Task: estimate the optB88-vdW result for MgCp2 adsorbed on bare C54-TiSi2(001) (coverage 0.64 per nm², intact) (remark: partly dissociated, with a bond stretched by over 18%; the thin slab distorts; the surface is metastable, as it has a lower form).
Answer: minimum C-Ti distance between adsorbate C and surface Ti 2.42 angstrom

Q: What does vdW-DF2 give for aniline adsorbed on TiN(111), with a full layer of O in the places of the next N (coverage 1.08 per nm², intact) (remark: an idealized termination; a bond of the surface opens)?
A: The minimum C-Ti distance between adsorbate C and surface Ti is 2.48 angstrom.